With BLYP, we obtain for tetragonal ordered RbBr$_{0.5}$I$_{0.5}$ (P4/mmm, #123) a formation energy per atom of -1.93 eV per atom. Calculations on monoclinic ordered Zr$_{0.25}$Ti$_{0.75}$O$_2$ (Cm, #8) with PW91 (remark: doubtful: it includes the strain energy of another functional's geometry) yield a formation energy per atom of -3.25 eV per atom. Calculations on trigonal GaIn$_2$Sb$_3$ (P3m1, #156) with LDA yield a formation energy per atom of -0.08 eV per atom. Calculations on TiTaSiGe (Pmm2) with LDA (remark: doubtful: it includes the strain energy of another functional's geometry) yield a formation energy per atom of -0.39 eV per atom.